Computed values

When HgCaAs [P63/mmc] is calculated with DFT (PBEsol), the volume is 23.7 Å³/atom.
When Pt2Co3Nb3 [Pmm2] is calculated with DFT (PBEsol), the density of states within about 0.2 eV of the Fermi level is 1.010 states/eV per atom, the spin polarisation near the Fermi level is -22.07 % and the largest spin moment on one atom is 1.465 μB.
When Pd2La3 [I4/mmm] is calculated with PBEsol+DMFT, the largest lasting moment of a d shell in the paramagnet is 0.000 μB, the largest instantaneous moment of a d shell is 0.752 μB and the mass enhancement of the quasiparticles is 1.005.
When GeSn3O8 [P2/m] is calculated with DFT (PBEsol) (remark: doubtful), the mean electronic relative permittivity is 4.674 and the long-wavelength refractive index (mean over directions) is 2.162.